[ωB97M-V/SMD//B3LYP-D4 with no outer waters] reaction of [ZrF(OH)₃(H₂O)₂] with HF in water to give [ZrF₂(OH)₂(H₂O)₂] and H₂O (remark: not checked against measurements, and ωB97M-V/SMD's mean absolute error on binding constants is 8.1 log units): logarithmic equilibrium constant log K at 25 °C = 11.4, standard Gibbs free energy of reaction at 25 °C = -65.2 kJ mol⁻¹
[ωB97M-V/C-PCM//B3LYP-D4 with no outer waters] reaction of [Hf(OH)₄(H₂O)₂] with HNO₂ in water to give [Hf(NO₂)(OH)₃(H₂O)₂] and H₂O, ligand, in any protonation state: nitrite (remark: not checked against measurements, and ωB97M-V/SMD's mean absolute error on binding constants is 8.1 log units): logarithmic equilibrium constant log K at 25 °C = 3.5
[LC-ωPBE-D3(BJ)/SMD//B3LYP-D4 with no outer waters] ligand exchange between [MoO₄]²⁻ and C₂H₆O₂ in water (yielding [MoO₃(C₂H₄O₂)]²⁻ + H₂O), ligand, in any protonation state: ethylene glycol (remark: not checked against measurements, and ωB97M-V/SMD's mean absolute error on binding constants is 8.1 log units): logarithmic equilibrium constant log K at 25 °C = -7.2
[ωB97M-V/SMD//B3LYP-D4 with no outer waters] formation of [Hf(C₄H₃O₆)(OH)₃(H₂O)]²⁻ and 2 H₂O from [Hf(OH)₆]²⁻ and C₄H₆O₆ in aqueous solution, ligand, in any protonation state: L-tartrate (remark: not checked against measurements, and ωB97M-V/SMD's mean absolute error on binding constants is 8.1 log units): logarithmic equilibrium constant log K at 25 °C = 22.8, standard Gibbs free energy of reaction at 25 °C = -130.2 kJ mol⁻¹
[DLPNO-CCSD(T)/CBS//B3LYP-D4 plus ωB97M-V/SMD solvation with no outer waters and a literature proton hydration energy] reaction [SnCl₂(OH)₂(H₂O)₂] + Cl⁻ + H⁺ ⇌ [SnCl₃(OH)(H₂O)₂] + H₂O in aqueous solution (remark: not checked against measurements, and ωB97M-V/SMD's mean absolute error on binding constants is 8.1 log units): logarithmic equilibrium constant log K at 25 °C = 11.0
[r2SCAN-D4/SMD//B3LYP-D4 with no outer waters] the aqueous equilibrium [TiO(OH)4]²⁻ + C6H8O7 ⇌ [Ti(C6H5O7)(OH)3]²⁻ + 2 H2O, ligand, in any protonation state: citrate (remark: not checked against measurements, and ωB97M-V/SMD's mean absolute error on binding constants is 8.1 log units): logarithmic equilibrium constant log K at 25 °C = 31.9
[ωB97M-V/SMD//B3LYP-D4 with 12 explicit outer waters] the aqueous equilibrium [MoO2(OH)2(H2O)] + C6H8O7 ⇌ [MoO2(C6H7O7)(OH)] + 2 H2O, ligand, in any protonation state: citrate (remark: not checked against measurements, and ωB97M-V/SMD's mean absolute error on binding constants is 1.8 log units): logarithmic equilibrium constant log K at 25 °C = 7.7, standard Gibbs free energy of reaction at 25 °C = -44.1 kJ mol⁻¹
[ωB97M-V/SMD//B3LYP-D4 with no outer waters] formation of [Zr(C₂H₆O₇P₂)(H₂O)₆]²⁺ from [Zr(OH)₂(H₂O)₆]²⁺ and C₂H₈O₇P₂ with release of 2 H₂O in aqueous solution, ligand, in any protonation state: 1-hydroxyethane-1,1-diphosphonate (remark: not checked against measurements, and ωB97M-V/SMD's mean absolute error on binding constants is 8.1 log units): logarithmic equilibrium constant log K at 25 °C = 16.2, standard Gibbs free energy of reaction at 25 °C = -92.5 kJ mol⁻¹
[ωB97M-V/C-PCM//B3LYP-D4 with no outer waters] the aqueous equilibrium [SiO2(OH)2]²⁻ + C2H5NO2 ⇌ [SiO(C2H3NO2)(OH)2]²⁻ + H2O, ligand, in any protonation state: acetohydroxamate (remark: not checked against measurements, and ωB97M-V/SMD's mean absolute error on binding constants is 8.1 log units): logarithmic equilibrium constant log K at 25 °C = 8.3
[ωB97M-V/SMD//B3LYP-D4 with 12 explicit outer waters] reaction [Zr(OH)₄(H₂O)₂] + Br⁻ + H⁺ ⇌ [ZrBr(OH)₃(H₂O)₂] + H₂O in aqueous solution (remark: not checked against measurements, and ωB97M-V/SMD's mean absolute error on binding constants is 1.8 log units): logarithmic equilibrium constant log K at 25 °C = 0.8, standard Gibbs free energy of reaction at 25 °C = -4.7 kJ mol⁻¹
[ωB97M-V/SMD//B3LYP-D4 with no outer waters] reaction of [Hf(OH)₄(H₂O)₂] with C₂H₅NO₂ in water to give [Hf(C₂H₅NO₂)(OH)₄(H₂O)] and H₂O, ligand, in any protonation state: glycinate (remark: not checked against measurements, and ωB97M-V/SMD's mean absolute error on binding constants is 8.1 log units): logarithmic equilibrium constant log K at 25 °C = 3.9, standard Gibbs free energy of reaction at 25 °C = -22.0 kJ mol⁻¹
[DLPNO-CCSD(T)/CBS//B3LYP-D4 plus ωB97M-V/SMD solvation with no outer waters] ligand exchange between [WO₂F₃(OH)]²⁻ and HF in water (yielding [WO₂F₄]²⁻ + H₂O) (remark: not checked against measurements, and ωB97M-V/SMD's mean absolute error on binding constants is 8.1 log units): logarithmic equilibrium constant log K at 25 °C = 7.7
[PBE0-D3(BJ)/SMD//B3LYP-D4 with 12 explicit outer waters] the aqueous equilibrium [Hf(OH)6]²⁻ + H3PO4 ⇌ [Hf(HPO4)(OH)4(H2O)]²⁻ + H2O, ligand, in any protonation state: phosphate (remark: not checked against measurements, and ωB97M-V/SMD's mean absolute error on binding constants is 1.8 log units; a structure keeps a stray imaginary mode): logarithmic equilibrium constant log K at 25 °C = 12.8
[ωB97M-V/SMD//B3LYP-D4 with 12 explicit outer waters] reaction of aqueous Si(OH)₄ with C₂H₂O₄ to form Si(C₂HO₄)(OH)₃(H₂O), ligand, in any protonation state: oxalate (remark: not checked against measurements, and ωB97M-V/SMD's mean absolute error on binding constants is 1.8 log units): logarithmic equilibrium constant log K at 25 °C = -6.1, standard Gibbs free energy of reaction at 25 °C = 34.9 kJ mol⁻¹
[r2SCAN-D4/SMD//B3LYP-D4 with 12 explicit outer waters] reaction [Hf(OH)₄(H₂O)₂] + C₆H₆O₂ ⇌ [Hf(C₆H₄O₂)(OH)₂(H₂O)₂] + 2 H₂O in aqueous solution, ligand, in any protonation state: catecholate (remark: not checked against measurements, and ωB97M-V/SMD's mean absolute error on binding constants is 1.8 log units): logarithmic equilibrium constant log K at 25 °C = 6.4
[ωB97M-V/SMD//B3LYP-D4 with 12 explicit outer waters] reaction of [MoOF₂(OH)(H₂O)₂] with HF in water to give [MoOF₃(H₂O)₂] and H₂O (remark: not checked against measurements, and ωB97M-V/SMD's mean absolute error on binding constants is 1.8 log units): logarithmic equilibrium constant log K at 25 °C = 3.9, standard Gibbs free energy of reaction at 25 °C = -22.2 kJ mol⁻¹